Calculated properties

Task: estimate the PBEsol+U result for MgCdZnO3 [P3m1, trigonal].
Answer: volume 13.2 Å³ per atom

Task: estimate the DFT (r2SCAN) result for K2TeSe3 [Cc] (remark: doubtful: it relaxed to a cell whose proportions differ from the given one's by over 8%).
Answer: mean electron effective mass 1.09 electron masses

Q: What does DFT (PBEsol) give for Ca3SeSi2C [Cmmm, orthorhombic] (remark: doubtful: the cell and its end members may not have kept one structure)?
A: The energy of mixing from Ca3SeC3 and Ca3SeSi3 in the Cmmm structure is 12.25 meV/atom.

Q: What does DFT (PBEsol) give for Cu2InGaO4 [Pmma, orthorhombic]?
A: The mean electron effective mass is 0.47 electron masses.